DFT results

With HSE, we obtain for substitutional Sn on the Mg site (Sn_Mg) in MgMnP [P4/nmm, #129] (substituted fraction x = 1/8) a density of states N(E) averaged over approximately EF ± 0.4 eV of 0.201 states/eV per atom, a spin polarization near EF of -83.58 %, a total spin magnetic moment of the cell of 32 Bohr magnetons and a largest on-site spin moment of 4.005 Bohr magnetons.